GaN10Sc6Y3 (Amm2) / vdW-DF-C09 (remark: doubtful: it includes the strain energy of another functional's geometry) / ΔE_mix vs. I4/mmm Sc3Ga2N5 and I4/mmm Sc3Y2N5 32.06 meV per atom